Task: estimate the r2SCAN meta-GGA result for SrRh5Sb3 [Cmcm].
Answer: Vzz(Sr) -0.72 ×10²¹ V/m², electric field gradient asymmetry η at the strontium nucleus 0.91, Sr NQCC (absolute value) 5.31 MHz and highest-frequency Sr NQR line 0.823 MHz